Ni2RhAl4 [R-3m] | DFT-PBEsol | energy of formation -0.7 eV per atom